Calculations on the (110) face of orthorhombic GaNb5 (Cmmm) (top layer Ga, then Nb and, on the other side, top layer Nb, then Nb and Nb) with r2SCAN meta-GGA yield a mean surface energy of 2.33 J/m² and a mean tensile surface stress averaged over directions of 2.6 N/m.
Calculations on the (0001) surface of Ga2Al4O9 (P-3c1) (ending in Ga over 3 O and, on the other side, ending in Al over 3 O and Al) with r2SCAN meta-GGA yield a mean surface energy of 1.52 J/m², an empty surface states below conduction bottom of 0.93 eV and a mean tensile surface stress averaged over directions of -3.4 N/m.
With r2SCAN meta-GGA, we obtain for the (100) face of cubic Al20Cr2U (Fd-3m) (top layer 4 Al, then Al and, on the other side, top layer 2 Al, then UAl4) a mean surface energy of 1.26 J/m² and a mean tensile surface stress averaged over directions of 2.4 N/m.
With r2SCAN meta-GGA, we obtain for the (001) face of tetragonal CuZrSiP (P4/nmm) (top layer 2 Cu, then P and, on the other side, top layer P, then Zr) a mean surface energy of 1.67 J/m² and a mean tensile surface stress averaged over directions of 1.2 N/m.
Calculations on the (001) face of tetragonal Pt2CaSi2 (P4/nmm) (top layer half a layer of Ca, then Pt and, on the other side, top layer half a layer of Ca, then Si) with r2SCAN meta-GGA yield a mean surface energy of 1.39 J/m² and a mean tensile surface stress averaged over directions of -0.3 N/m.
With r2SCAN meta-GGA, we obtain for the (211) surface of CaCu3Ru4O12 (Im-3) (ending in O over CaRu (out of CaCuRu2), O, O and O and, on the other side, ending in O over CuRu (out of CaCuRu2) and O) a mean surface energy of 1.52 J/m² and a mean tensile surface stress averaged over directions of 1.0 N/m.
Calculations on the (10-11) face of hexagonal Ti4SiN3 (P6_3/mmc) (top layer Ti, then N (out of TiN), Si (out of TiSi), Ti (out of TiSi), Ti, Ti, N, N, TiN, TiSi, N, Ti (out of TiSi) and Ti and, on the other side, top layer Si (out of TiSi), then Ti, Ti, N, TiN, Si (out of TiSi), N, Ti (out of TiSi), Ti, Ti (out of TiN), Ti, N, N, N and TiN) with r2SCAN meta-GGA yield a mean surface energy of 1.93 J/m² and a mean tensile surface stress averaged over directions of 3.6 N/m.
Calculations on the (001) face of monoclinic V3TiO9 (C2/c) (top layer O, then TiO and, on the other side, top layer 2 O, then V) with r2SCAN meta-GGA yield a mean surface energy of 0.83 J/m² and a mean tensile surface stress averaged over directions of 0.5 N/m.
With r2SCAN meta-GGA, we obtain for the (101) face of tetragonal Ga2Rh2CoMnTi2 (P-4m2) (top layer 2 Ti, then 2 Rh and, on the other side, top layer MnCo, then 2 Ga) a mean surface energy of 2.12 J/m² and a mean tensile surface stress averaged over directions of 1.5 N/m.
With r2SCAN meta-GGA, we obtain for the (001) face of tetragonal AuSrSi3 (I4mm) (top layer Sr, then Si and, on the other side, top layer Au, then 2 Si) a mean surface energy of 1.12 J/m² and a mean tensile surface stress averaged over directions of -0.3 N/m.
With r2SCAN meta-GGA, we obtain for the (01-12) surface of Tl2Zr3OF12 (R-3m) (ending in Tl2F2 over 2 F, Zr, F, TlF2 and F and, on the other side, ending in 2 F over Zr, F, TlF2 and 3 F) a mean surface energy of 0.45 J/m² and a mean tensile surface stress averaged over directions of 0.5 N/m.
Calculations on the (110) surface of Zr5Ni4Al (P4/m) (ending in ZrAl over Zr and, on the other side, ending in Zr over Ni) with r2SCAN meta-GGA yield a mean surface energy of 2.16 J/m² and a mean tensile surface stress averaged over directions of 1.5 N/m.
Calculations on the (110) face of cubic Rh3Cr (Pm-3m) (top layer CrRh, then 2 Rh and, on the other side, top layer 2 Rh, then CrRh) with r2SCAN meta-GGA yield a mean surface energy of 2.50 J/m² and a mean tensile surface stress averaged over directions of 1.8 N/m.
Calculations on the (10-12) face of hexagonal TiBaO3 (P6_3/mmc) (top layer 2 O, then Ba3O3 (out of Ba4O4), Ti and O and, on the other side, top layer 2 O, then BaO (out of Ba4O4), Ti and O) with r2SCAN meta-GGA yield a mean surface energy of 1.18 J/m², a filled surface states above valence top of 0.44 eV and a mean tensile surface stress averaged over directions of 0.1 N/m.
With r2SCAN+rVV10, we obtain for the (001) face of tetragonal SnIn2CdAs4 (I-42m) (top layer CdSn, then 2 As and, on the other side, top layer 2 As, then 2 In) a mean surface energy of 0.86 J/m² and a mean tensile surface stress averaged over directions of 0.7 N/m.
With r2SCAN meta-GGA, we obtain for the (10-11) surface of CoNb4S8 (P63/mmc) (ending in 2 S over Co, 2 S, 2 S and 4 Nb and, on the other side, ending in 2 S over 4 Nb) a mean surface energy of 1.22 J/m² and a mean tensile surface stress averaged over directions of 0.7 N/m.
Calculations on the (001) surface of Zr6CON (P42nm) (ending in Zr2N over Zr2C and, on the other side, ending in Zr2O over Zr2C) with r2SCAN meta-GGA yield a mean surface energy of 2.09 J/m² and a mean tensile surface stress averaged over directions of 0.6 N/m.
With r2SCAN meta-GGA, we obtain for the (110) face of tetragonal GaCu2BSe4 (I-4) (top layer Se, then CuGa and, on the other side, top layer CuBSe2, then Se) a mean surface energy of 0.37 J/m², an empty surface states below conduction bottom of 0.25 eV and a mean tensile surface stress averaged over directions of 0.8 N/m.
With r2SCAN meta-GGA, we obtain for the (100) face of cubic Ti7AlN8 (Fm-3m) (top layer Ti4N4, then AlTi3N4 and, on the other side, top layer AlTi3N4, then Ti4N4) a mean surface energy of 1.50 J/m² and a mean tensile surface stress averaged over directions of 4.1 N/m.
With r2SCAN meta-GGA, we obtain for the (0001) face of trigonal MoVC (P3m1) (top layer Mo, then C and, on the other side, top layer V, then C) a mean surface energy of 2.71 J/m² and a mean tensile surface stress averaged over directions of 1.0 N/m.
With r2SCAN meta-GGA, we obtain for the (100) face of tetragonal ZnRuY2 (P4/mmm) (top layer 2 Y, then RuZn and, on the other side, top layer RuZn, then 2 Y) a mean surface energy of 1.61 J/m² and a mean tensile surface stress averaged over directions of 0.7 N/m.
With r2SCAN+rVV10, we obtain for the (110) face of tetragonal ZrBa3S5 (I4/mcm) (top layer Ba2S2, then BaS2 and, on the other side, top layer BaS2, then Ba2Zr2S4) a mean surface energy of 0.75 J/m², a filled surface states above valence top of 0.35 eV, an empty surface states below conduction bottom of 0.16 eV and a mean tensile surface stress averaged over directions of 0.5 N/m.
With r2SCAN meta-GGA, we obtain for the (101) face of tetragonal Pt2ErSi2 (I4/mmm) (top layer Er, then Pt and, on the other side, top layer Pt, then Si) a mean surface energy of 1.44 J/m² and a mean tensile surface stress averaged over directions of 1.2 N/m.
Calculations on the (110) face of tetragonal Pd9Mn7 (I4/mmm) (top layer 4 Pd, then Mn and, on the other side, top layer Mn3Pd, then 4 Pd) with r2SCAN meta-GGA yield a mean surface energy of 1.80 J/m² and a mean tensile surface stress averaged over directions of 1.2 N/m.